Simulation summary

compound & symmetry & case & theory & result \\
\hline
CoV & Pm-3m & +1% uniaxial strain along [110], other dimensions held & PBEsol+SOC & density of states within about 0.2 eV of the Fermi level 1.081 states/eV per atom; largest spin moment on one atom 1.185 μB; largest orbital moment on one atom, in size 0.038 μB \\
PbSi$_{7}$C$_{2}$ & Imm2 & - & AM05 & density of states within about 0.2 eV of the Fermi level 0.215 states/eV per atom \\
Sc$_{3}$Au$_{2}$Zn$_{2}$In$_{2}$ & Cm & on the lattice of Sc3Au2Al2Zn2 & r²SCAN & density of states within about 0.2 eV of the Fermi level 0.416 states/eV per atom; shear modulus (Hill average) 59.48 GPa; Young's modulus (Hill average) 155.1 GPa; Poisson's ratio (Hill average) 0.304; longitudinal speed of sound in a polycrystal 4.808 km/s; transverse speed of sound in a polycrystal 2.552 km/s \\
SnSe & I4/mmm & - & LDA & density of states within about 0.2 eV of the Fermi level 0.198 states/eV per atom; mean Fermi velocity 4.938 10⁵ m/s \\
Ba$_{2}$LaIrO$_{6}$ & C2/m & - & BEEF-vdW & density of states within about 0.2 eV of the Fermi level 0.382 states/eV per atom; spin polarisation near the Fermi level -98.26 %; largest spin moment on one atom 1.161 μB \\
RhCo3 & P-6m2 & -0.5% uniaxial strain along [0001] & GGA-PBEsol & density of states within about 0.2 eV of the Fermi level 1.129 states/eV per atom; mean Fermi velocity 2.870 10⁵ m/s; spin polarisation near the Fermi level -20.57 %; largest spin moment on one atom 1.716 μB; energy relative to the unstrained cell 0.384 meV/atom; uniaxial stress, positive in tension -1.912 GPa \\
GdRu2GeC & Cmcm & - & GGA-PBEsol & density of states within about 0.2 eV of the Fermi level 0.561 states/eV per atom; spin polarisation near the Fermi level -2.26 %; largest spin moment on one atom 6.889 μB \\
MgScPt4Ge2 & Amm2 & - & LAK & density of states within about 0.2 eV of the Fermi level 0.300 states/eV per atom \\
Sc$_{3}$S$_{4}$ & Cmmm & - & GGA-PBEsol & density of states within about 0.2 eV of the Fermi level 0.256 states/eV per atom; shear modulus (Hill average) 54.90 GPa; Young's modulus (Hill average) 133.7 GPa; Poisson's ratio (Hill average) 0.218; longitudinal speed of sound in a polycrystal 6.842 km/s; transverse speed of sound in a polycrystal 4.109 km/s \\
Cu$_{3}$Rh & P6$_{3}$/mmc & - & GGA-PBEsol & density of states within about 0.2 eV of the Fermi level 0.841 states/eV per atom \\
K2VFCl4 & P4/mmm & - & rSCAN & density of states within about 0.2 eV of the Fermi level 0.343 states/eV per atom; spin polarisation near the Fermi level 100 %; largest spin moment on one atom 1.822 μB \\
Y$_{4}$HfPt$_{5}$ & P4/mmm & - & TASK & density of states within about 0.2 eV of the Fermi level 0.529 states/eV per atom \\
Zr$_{2}$CoAs$_{2}$ & P6$_{3}$/mmc & - & v2-sregTM & density of states within about 0.2 eV of the Fermi level 0.356 states/eV per atom; largest spin moment on one atom 0.704 μB \\
Sc$_{2}$SiO & R-3m & - & r²SCAN & density of states within about 0.2 eV of the Fermi level 0.490 states/eV per atom; mean Fermi velocity 4.325 10⁵ m/s \\
HfCdMg$_{2}$ & P4/mmm & on the lattice of TiCdMg2 & GGA-PBEsol & density of states within about 0.2 eV of the Fermi level 0.665 states/eV per atom; mean Fermi velocity 4.451 10⁵ m/s; shear modulus (Hill average) 32.43 GPa; Young's modulus (Hill average) 87.00 GPa; elastic constant C11 109.8 GPa; elastic constant C12 101.6 GPa \\
TaO$_{2}$ & I4$_{1}$/amd & - & WC & density of states within about 0.2 eV of the Fermi level 0.228 states/eV per atom \\